DFT results

ZrSeTe, 2D form, under -2% of biaxial strain in its plane
functional: MS2
workfunction: 5.0 eV

BiLiCl4 (space group C2/m)
functional: PET-OMAD-S+D3(BJ) (machine-learned potential)
average volume per atom: 24 A^3/atom

Ag2RbI3 (space group Cmcm)
functional: PBEsol
mass per unit volume: 5.079 g/cm3
mean distance to the closest neighbouring atom: 2.965 Å
a: 11.03 Å
cell parameter along the b axis: 14.07 Å
lattice constant c: 5.744 Å
average nearest-neighbor distance around Rb (CN = 8): 3.801 Å

ZrSiTe (zirconium silicon telluride) (space group P4/nmm), (100) slab, 9.3 Å film
functional: PBE
workfunction: 4.3 eV